DFT results

SbBr₂Cl₉ (space group P-1, triclinic), (1 1 -1) facet
functional: r2SCAN+rVV10
remark: perhaps lowered by a distortion
surface energy: 0.1 J/m²

Zn11Sn3Ge4Sb2Te10 (space group I-4m2), (101) surface
functional: DFT-PBEsol
surface energy: 0.5 J/m²

Cd3Se2S (space group Cc), (33-1) surface
functional: r2SCAN+rVV10
surface energy: 0.5 J/m²

Cs₂AgSb (cesium silver antimonide) (space group Cmcm, orthorhombic), (3 1 0) facet
functional: DFT-r2SCAN
remark: perhaps lowered by a distortion
surface energy: 0.2 J/m²

ScTaB₄ (scandium tantalum boride) (space group Immm, orthorhombic), (0 0 1) facet
functional: DFT-r2SCAN
surface energy: 3.8 J/m²

Zr₃O (zirconium oxide) (space group Cmc2₁, orthorhombic), (0 0 1) facet
functional: DFT-PBEsol
surface energy: 1.9 J/m²

As₄Te₄ (space group P2₁/c, monoclinic), (1 1 1) facet
functional: r2SCAN+rVV10
surface energy: 0.2 J/m²

Ca3Rh4Sn13 (space group Pm-3n), (110) surface
functional: DFT-r2SCAN
surface energy: 0.8 J/m²

ordered Hg₀.₄Cd₀.₆Se₀.₂S₀.₈ (space group I-4m2, tetragonal), (1 0 1) facet
functional: r2SCAN+rVV10
surface energy: 0.5 J/m²

ordered SrMg₀.₇₅Zn₁.₂₅P₂ (space group P3m1, trigonal), (01-11) facet
functional: DFT-r2SCAN
surface energy: 0.8 J/m²

LiLa₃HfTiO₉ (space group P2₁/c, monoclinic), (1 0 -1) facet
functional: DFT-r2SCAN
surface energy: 1.2 J/m²

perovskite CaMnO₃ (space group Pnma, orthorhombic), (0 0 1) facet
functional: DFT-r2SCAN
surface energy: 1.4 J/m²